DFT results

Formula  Symmetry  Case  Method  Remark  Result
Au2Sb3 (gold antimonide)  P6_3/mmc  -  r2SCAN+D4  -  formation energy per atom 0.0 eV per atom
LaHfN2 (lanthanum hafnium nitride)  R-3m  (10-14) facet  the study of adsorption in HSE06+D4 (starting from r2SCAN's structures)  -  hydrogen adsorption energy E_ads at the HSE06-D4 level -0.36 eV
YHf3N4  P63/mmc  dilute Pt solute  r²SCAN  -  E_sol(Pt) 1.89 eV; Pt solution enthalpy at saturation 2.88 eV; misfit volume of Pt 1.6 Å³
BeSiSb2  P-4m2  -  r2SCAN+rVV10  -  average volume per atom 24 Å³/atom
AgZn3InS5 (silver zinc indium sulfide)  P1  Al interstitial defect (Al_i)  r2SCAN, against HSE06's band edges  -  donor ionisation energy (EC − ED) 0.18 eV; acceptor level position above Ev 2.23 eV; deepest defect energy level (above the VBM or below the CBM, whichever is closer) 1.04 eV
Hg27S26Cl  F-43m  (311) surface  r²SCAN  -  specific surface energy 0.3 J/m^2
Nd5AgSe8 (neodymium silver selenide)  I-4  -  DD-r2SCANH  4f levels left out  theoretical electronic band gap 2.3 eV
Sc2ZnN (scandium zinc nitride)  Cmcm  compare: mixture  PBEsol against the same mixture relaxed again  -  ΔE vs. competing-phase mixture (PBEsol) 20 meV/atom